Simulation summary

orthorhombic perovskite lead(II) zirconate (#55), Be-on-Pb substitution, 4g Wyckoff position, first coordination shell of 4 oxygen atoms at an average distance of 2.50 Å | DD-RSH-CAM (remark: this charge state isn't settled) | nearest-neighbor Be-O distance (charge state +2) 1.52 Å | Be dopant offset from the lattice site at q = +2 1.87 Å | nearest-neighbor Be-O distance (charge state 0) 1.54 Å | Be dopant offset from the lattice site at q = 0 1.40 Å | nearest-neighbor Be-O distance (charge state -2) 1.53 Å | Be dopant offset from the lattice site at q = -2 1.56 Å